DFT results

crystal, symmetry, system, functional, remark, result
NaAgGaBO4, I-4, -, DFT-PBEsol, doubtful, directionally averaged hole effective mass (harmonic mean) 1.685 m₀
Ti2Ni2Ga, P4/mbm, "neutral Ti antisite on the Ga site, 30-atom cell", DFT-HSE06, -, density of states N(E) averaged over approximately EF ± 0.4 eV 0.521 states/eV per atom